formula; space group; case; method; remark; result; observed
Ta3Pt4; I4/mmm; (110) surface, 4.7 Å film; optPBE-vdW; -; calculated band gap 0.00 eV; -
Al6PAsSb4; P1; Se substituting for P, 1 in 4; LAK; -; "calculated widest gap near the Fermi level 1.265 eV; calculated gap between filled and empty levels 0.000 eV"; -
Zn3Be2SSe4; I-4m2; (100) surface, film thickness 3.8 Å; HSE06; -; calculated band gap 3.55 eV; -
α-SnO; P4/nmm; Pb substituting for Sn, 1 in 16; AM05; doubtful: it includes the strain energy of another functional's geometry; substitution energy 0.33 eV; -
Cr2B; I4/mcm; (101) surface, 8.1 Å film; PBEsol; -; work function 4.35 eV; Cr2B (phase not stated): work function 2.58 eV (298 K)
Al4Te3S; Pm-3m; -; PET-OMat-S (machine-learned potential); doubtful: the cell and its end members may not have kept one structure; energy of mixing from AlTe and AlS in the Fm-3m structure 72.71 meV/atom; -
WCuBa2O6; I4/mmm; neutral F interstitial, relative to the pure elements, supercell of 30 atoms; PBEsol; -; formation energy -0.36 eV; -
rocksalt tantalum(IV) carbide; -; Fe substitutional on Ta, site fraction 1/16; r²SCAN; doubtful; substitution energy 3.13 eV; -